crystal	symmetry	system	theory	remark	result	experiment
TlCl	Fm-3m	(001) surface, 9.8 Å film	PBE0@PBE	-	ionization potential (IP) 6.66 eV	-
ReMoS<sub>2</sub>Se<sub>2</sub>	#8	atomically thin sheet, 2 monolayers	PBE+rVV10L	-	DOS within ~0.2 eV of E<sub>F</sub> 0.435 states/eV per atom	-
HfLi<sub>2</sub>N<sub>2</sub> (10-11) surface	#164	10.0 Å thick layer	PET-OMat-S (machine-learned potential)	-	surface formation energy 2.23 J/m²	-
Si5GeN8	I-4	-	PET-OMat-S (machine-learned potential)	-	mixing energy relative to Ge<sub>3</sub>N<sub>4</sub> and Si<sub>3</sub>N<sub>4</sub> in the I-43d structure 4.010 meV/atom	-
Fe	Fd-3m	(001) surface, 4.4 Å film	PET-OMat-S (machine-learned potential)	-	surface formation energy 2.57 J/m²	Fe (Im-3m): mean surface energy = 1.95 J/m²
lanthanum hexaboride	#221	strontium-on-lanthanum substitution, 1 out of 4	PBEsol	-	DOS within ~0.4 eV of E<sub>F</sub> 0.116 states/eV per atom	-
Al<sub>5</sub>PAs<sub>3</sub>Sb	#44	neutral interstitial aluminum, 30 atoms per supercell	PBE	-	calculated gap between the highest occupied and lowest unoccupied levels 0.000 eV	-
AlGa<sub>2</sub>AsSb<sub>2</sub>	#156	neutral antisite aluminum on the arsenic sublattice, supercell size: 24 atoms, reference: pure elements	revPBE	doubtful: it includes the strain energy of another functional's geometry	defect formation energy 2.10 eV	-